- Pb3SnTe4 (R-3m), Sb substituting for Te (next to 3 Pb and 3 Sn), 1 in 16: SCAN (remark: doubtful: it includes the strain energy of another functional's geometry) energy of substitution 1.0 eV
- hexagonal niobium sulfide Nb3S4 (P63/m, hexagonal), Li substitutional on Nb (LiNb), 1 of 12 replaced: OFR2 (remark: doubtful: it includes the strain energy of another functional's geometry) energy of substitution 0.4 eV
- orthorhombic niobium silicide Nb5Si3 (Fmmm, orthorhombic), Ti substitutional on Nb (TiNb) (11-fold site), 1 of 20 replaced: r2SCAN meta-GGA energy of substitution -0.2 eV
- orthorhombic La-Au-Cu compound La2Au3Cu (Pmm2, orthorhombic), Ni substitutional on Au (NiAu) (next to 3 Au), 1 of 12 replaced: MACE-MPA-0 (machine-learned potential) energy of substitution 0.9 eV
- Pt4AgTe8 (I-4m2), Cl substituting for Te (4-fold site), 1 in 16: vdW-DF-C09 (remark: doubtful: it includes the strain energy of another functional's geometry) energy of substitution -0.2 eV
- SrPd12 (Immm), Cd substituting for Pd (site 2 of 3), 1 in 24: optB88-vdW (remark: doubtful: it includes the strain energy of another functional's geometry) energy of substitution -1.2 eV
- triclinic ordered PtSe1.8Te0.2 (P1, triclinic), Nb substitutional on Pt (NbPt) (site 5 of 5), 1 of 10 replaced: DFT (PBEsol) (remark: doubtful: it includes the strain energy of another functional's geometry) energy of substitution -0.2 eV
- trigonal C2Hf3N4Ti3 (P3m1, trigonal), W substitutional on Hf (WHf) (site 3 of 3), 1 of 12 replaced: MS0 (remark: doubtful: it includes the strain energy of another functional's geometry) energy of substitution 3.0 eV
- CdI2-type SiS2 (P-3m1), Fe substituting for Si, 1 in 9: HSE06+D3(BJ) (remark: doubtful: it includes the strain energy of another functional's geometry) energy of substitution 1.4 eV
- monoclinic strontium molybdenum oxide SrMoO4 (P21/c, monoclinic), vanadium substitutional on Mo, 1 of 4 replaced: DFT (PBEsol) energy of substitution 1.1 eV
- cubic W-Cr-Al compound WCr4Al (F-43m, cubic), Co substitutional on Cr (CoCr), 1 of 16 replaced: HSE06 hybrid DFT (remark: doubtful: it includes the strain energy of another functional's geometry) energy of substitution 0.3 eV
- tetragonal Ti-Al compound Ti2Al (I4/mmm, tetragonal), Cd substitutional on Al (CdAl), 1 of 9 replaced: DFT (PBEsol) energy of substitution 0.8 eV
- rhombohedral B2O6PtSr (R-3, rhombohedral), Ge substitutional on B (GeB), 1 of 8 replaced: MACE-MPA-0 (machine-learned potential) energy of substitution 2.4 eV
- triclinic ordered ReS0.5Se1.5 (P-1, triclinic), P substitutional on Se (PSe) (site 2 of 3), 1 of 18 replaced: HSE06+D3(BJ) (remark: doubtful: it includes the strain energy of another functional's geometry) energy of substitution 1.3 eV
- ScNi2 (Fd-3m), Hf substituting for Sc, 1 in 8: DFT (PBEsol) energy of substitution 0.1 eV
- triclinic strontium phosphide SrP4 (P-1, triclinic), Ca substitutional on Sr (CaSr), 1 of 6 replaced: r2SCAN+D3(BJ) energy of substitution 0.0 eV
- monoclinic CuFHO (P21/c, monoclinic), Ag substitutional on Cu (AgCu), 1 of 8 replaced: r2SCAN+D4 energy of substitution 1.6 eV
- 2H-TaSe2 (P63/mmc), Pt substituting for Ta, 1 in 8: SG4 (remark: doubtful: it includes the strain energy of another functional's geometry) energy of substitution 1.7 eV
- Ba2Pd3AgIn4 (C222), Tl substituting for In (site 2 of 3), 1 in 12: r2SCAN meta-GGA energy of substitution 0.5 eV
- monoclinic Cl2Hg2P (C2/m, monoclinic), Al substitutional on Hg (AlHg) (next to 1 Cl and 1 P), 1 of 12 replaced: DFT (PBEsol) energy of substitution -1.7 eV
- rhombohedral lithium strontium iridium oxide LiSr3IrO6 (R-3c, rhombohedral), Ba substitutional on Sr (BaSr), 1 of 12 replaced: HSE06 hybrid DFT (remark: doubtful: the cells may differ in a second way, such as a distortion that only some of them made, so their differences needn't come from the stated change) energy of substitution -0.1 eV
- La2SnI2 (R-3m), Bi substituting for La, 1 in 14: optPBE-vdW (remark: doubtful: it includes the strain energy of another functional's geometry) energy of substitution 1.9 eV
- SrCr2P2 (I4/mmm), Zr substituting for Sr, 1 in 5: DFT (PBEsol) energy of substitution 1.4 eV
- orthorhombic C3GeSi4 (Pmn21, orthorhombic), As substitutional on C (AsC) (site 1 of 3), 1 of 12 replaced: HSE06 hybrid DFT (remark: doubtful: it includes the strain energy of another functional's geometry) energy of substitution 2.6 eV
- monoclinic PtS2Se2Ti (Pm, monoclinic), I substitutional on Se (ISe) (next to 1 Pt and 2 Ti), 1 of 8 replaced: r2SCAN+rVV10 energy of substitution 0.2 eV
- orthorhombic ordered In0.25Ga0.75P (Amm2, orthorhombic), Zn substitutional on In (ZnIn), 1 of 4 replaced: r2SCAN meta-GGA energy of substitution 0.5 eV
- triclinic Mo3ReS6Te2 (P1, triclinic), Cl substitutional on S (ClS) (site 6 of 6), 1 of 12 replaced: HSE06+D3(BJ) (remark: doubtful: it includes the strain energy of another functional's geometry) energy of substitution 0.9 eV
- Sr4Zr4O11 (P1), Ta substituting for Zr (site 4 of 4), 1 in 8: SevenNet-0+D3(BJ) (machine-learned potential) energy of substitution 1.7 eV
- CaGe2O5 (Pbam), Mn substituting for Ca, 1 in 4: r2SCAN meta-GGA energy of substitution 3.6 eV
- stannite Cu2SiTe4Zn, As substitutional on Si (AsSi), 1 of 4 replaced: PET-OMat-S (machine-learned potential) energy of substitution 0.6 eV
- monoclinic Al2Ga4P3Sb3 (Pm, monoclinic), Zn substitutional on Ga (ZnGa) (next to 1 P and 3 Sb), 1 of 8 replaced: PET-MAD-S 1.6 (machine-learned potential) energy of substitution 0.4 eV
- orthorhombic Al4AsPSb2 (Amm2, orthorhombic), C substitutional on P (CP), 1 of 4 replaced: mBEEF (remark: doubtful: it includes the strain energy of another functional's geometry) energy of substitution 2.8 eV